Q: What does PET-OMat-S (machine-learned potential) give for Pb₄Zn₂SeTe₅ in P3m1?
A: The lowest zone-center optical phonon frequency (negative if imaginary) is -27.28 cm^-1.

Task: estimate the MACE-MPA-0 (machine-learned potential) result for ordered InAs₀.₄Sb₀.₆ in R3̄m.
Answer: lowest zone-center optical phonon frequency (negative if imaginary) 33.94 cm^-1

Task: estimate the MACE-MPA-0 (machine-learned potential) result for Nb₄Rh₄Bi₃Sb in P4̄3m.
Answer: lowest zone-center optical phonon frequency (negative if imaginary) 75.57 cm^-1

Q: What does GAM give for Ni₂CuAl₃ in Cmmm?
A: The lowest zone-center optical phonon frequency (negative if imaginary) is 86.42 cm^-1.

Task: estimate the PET-MAD-S 1.6+D3(BJ) (machine-learned potential) result for CsRb₂LaI₆ in R3.
Answer: lowest zone-center optical phonon frequency (negative if imaginary) 24.39 cm^-1

Task: estimate the hybrid DFT (HSE06) result for HfNi₂Cu in I4/mmm.
Answer: lowest zone-center optical phonon frequency (negative if imaginary) 130.3 cm^-1

Q: What does DFT (r2SCAN) give for Nb3Rh in Pm-3n (-2% biaxial strain in the (111) plane)?
A: The lowest zone-center optical phonon frequency (negative if imaginary) is 108.0 cm^-1.

Q: What does DFT-PBEsol give for Cs₂LaLuS₄ in P3̄m1?
A: The lowest zone-center optical phonon frequency (negative if imaginary) is 36.32 cm^-1, the ⟨ε∞⟩ is 5.213, the directionally averaged long-wavelength refractive index is 2.283 and the optical birefringence (extraordinary minus ordinary) is -0.157.

Q: What does PET-OMat-S (machine-learned potential) give for ordered InP₀.₅As₀.₅ in P3m1?
A: The lowest zone-center optical phonon frequency (negative if imaginary) is 29.03 cm^-1.

Q: What does DFT-PBEsol give for lithium niobate-type ZnGeO₃ (uniaxial strain ε = -1% along [112̄0])?
A: The lowest zone-center optical phonon frequency (negative if imaginary) is 123.9 cm^-1, the ⟨ε∞⟩ is 4.822 and the directionally averaged long-wavelength refractive index is 2.196.

Task: estimate the MACE-MPA-0 (machine-learned potential) result for zircon-type LuVO₄.
Answer: lowest zone-center optical phonon frequency (negative if imaginary) 93.96 cm^-1

Task: estimate the PET-OMat-S (machine-learned potential) result for B₂NP in P4̄m2.
Answer: lowest zone-center optical phonon frequency (negative if imaginary) 254.3 cm^-1